At the DFT-LDA level, Nb3Co (Fm-3m) shows a C44 of 71.65 GPa, a Voigt-Reuss-Hill Poisson ratio ν_VRH of 0.327, a longitudinal sound velocity v_l (polycrystalline) of 5.944 km/s, a S-wave velocity of the polycrystalline material of 3.011 km/s and a Debye temperature (elastic) of 405.8 K.
According to PET-OMAD-S (machine-learned potential), Sc3AlB8 (P6/mmm) has a C44 of 133.5 GPa, a highest Γ-point phonon frequency of the simulation cell of 848.5 1/cm, an energy relative to the composition-weighted average of ScB2 and AlB2 in their P6/mmm forms of -28.45 meV per atom, a Voigt-Reuss-Hill Poisson ratio ν_VRH of 0.135, a longitudinal sound velocity v_l (polycrystalline) of 10.53 km/s and a S-wave velocity of the polycrystalline material of 6.839 km/s.
According to PET-OMat-S (machine-learned potential), BaPt3Cu2 (P6/mmm) has a C44 of 51.28 GPa, a Voigt-Reuss-Hill Poisson ratio ν_VRH of 0.311, a longitudinal sound velocity v_l (polycrystalline) of 3.829 km/s, a S-wave velocity of the polycrystalline material of 2.004 km/s and a Debye temperature (elastic) of 252.4 K.
At the MACE-MPA-0 (machine-learned potential) level, CsSbS2 (R-3m) shows a C44 of 18.49 GPa, a Voigt-Reuss-Hill Poisson ratio ν_VRH of 0.297, a longitudinal sound velocity v_l (polycrystalline) of 3.815 km/s, a S-wave velocity of the polycrystalline material of 2.049 km/s and a Debye temperature (elastic) of 218.2 K.
At the PET-OMat-S (machine-learned potential) level, MgAgCu2 (P4/mmm) shows a C44 of 56.17 GPa, a Voigt-Reuss-Hill Poisson ratio ν_VRH of 0.335, a longitudinal sound velocity v_l (polycrystalline) of 4.380 km/s, a S-wave velocity of the polycrystalline material of 2.181 km/s and a Debye temperature (elastic) of 296.2 K.
At the PET-OMat-S (machine-learned potential) level, Y3Sb2Se (P-3m1) shows a C44 of 51.40 GPa, a Voigt-Reuss-Hill Poisson ratio ν_VRH of 0.266, a longitudinal sound velocity v_l (polycrystalline) of 4.303 km/s, a S-wave velocity of the polycrystalline material of 2.429 km/s and a Debye temperature (elastic) of 265.2 K.
According to GGA-PBEsol, AgHg2AlTe4 (I-42m) has a C44 of 22.05 GPa, a Voigt-Reuss-Hill Poisson ratio ν_VRH of 0.346, a longitudinal sound velocity v_l (polycrystalline) of 3.136 km/s, a S-wave velocity of the polycrystalline material of 1.521 km/s and a Debye temperature (elastic) of 160.1 K.
According to GFN1-xTB (tight binding), Ti3N (R-3c) has a C44 of 68.74 GPa, a Voigt-Reuss-Hill Poisson ratio ν_VRH of 0.339, a longitudinal sound velocity v_l (polycrystalline) of 7.565 km/s, a S-wave velocity of the polycrystalline material of 3.737 km/s and a Debye temperature (elastic) of 522.1 K.